{"compound": "hexagonal GaNiTb", "space_group": "P-62m", "method": "PBE", "G-modulus [GPa]": 33, "modulus of elasticity [GPa]": 89}
{"compound": "triclinic P4RuSi4", "space_group": "P1", "method": "evGW0 from PBE", "evGW0 direct band gap [eV]": 2.39}
{"compound": "orthorhombic B2LaRe2", "space_group": "Fddd", "method": "r2SCAN", "Fermi-level density of states projected onto boron p orbitals [per eV per atom of any kind]": 0.046}
{"compound": "tetragonal La2SnTe3", "space_group": "P42/nmc", "method": "HSEsol", "magnetic moment per atom [μ_B/atom]": 0.00}
{"compound": "cubic Ag2Cl6Pd", "space_group": "Fm-3m", "method": "HSE06", "computed band gap [eV]": 1.78}
{"compound": "cubic Ba3OSi", "space_group": "Pm-3m", "method": "r²SCAN+rVV10", "incompressibility [GPa]": 45, "G-modulus [GPa]": 29, "modulus of elasticity [GPa]": 72}
{"compound": "orthorhombic lithium manganese(III,IV) oxide (LiMn2O4)", "space_group": "Imma", "method": "r²SCAN+U", "computed electronic band gap of the fully Li-deintercalated structure [eV]": 2.26}
{"compound": "trigonal AlNaNi2O6", "space_group": "P-31m", "method": "r²SCAN+rVV10", "formation energy per atom [eV per atom]": -1.73}
{"compound": "cubic Br6MnTl4", "space_group": "Im-3m", "method": "r²SCAN+U+rVV10", "atomic volume [Å3/atom]": 36.2}
{"compound": "monoclinic potassium hexatitanate (K2Ti6O13)", "space_group": "C2/m", "method": "r²SCAN+rVV10", "computed E_g (direct) [eV]": 3.09}
{"compound": "FeTe", "space_group": "P42/mmc", "method": "r2SCAN", "energy above the lowest-energy combination of other phases [meV atom⁻¹]": 479, "electronic density of states at the Fermi level N(E_F) [per eV per atom]": 0.30}
{"compound": "orthorhombic MoO3Pr", "space_group": "Pnma", "method": "a study of an altermagnet's splitting in HSE06 (with r²SCAN+U's k-mesh correction)", "remark": "from a coarse k-mesh", "mean altermagnetic spin-splitting energy calculated with the HSE06 hybrid functional [eV]": 0.012}
{"compound": "hexagonal Be2Ni3Zr", "space_group": "P-62m", "method": "r2SCAN", "magnetic moment per atom [μ_B/atom]": 0.00}
{"compound": "orthorhombic GePdS", "space_group": "Pmn21", "method": "r²SCAN+rVV10", "density [g/cm3]": 6.67, "cohesive energy per atom [eV per atom]": 4.34, "electronic density of states at the Fermi level N(E_F) [per eV per atom]": 0.084}
{"compound": "tetragonal ordered Ba0.5Sr0.5NbO3", "space_group": "P4/mmm", "method": "r2SCAN", "density [g/cm3]": 6.25, "energy above the lowest-energy combination of other phases [meV atom⁻¹]": 1, "cohesive energy per atom [eV per atom]": 6.48, "electronic density of states at the Fermi level N(E_F) [per eV per atom]": 0.25}
{"compound": "tetragonal Au7In2Y3", "space_group": "I4/mmm", "method": "r2SCAN", "G-modulus [GPa]": 18, "modulus of elasticity [GPa]": 51}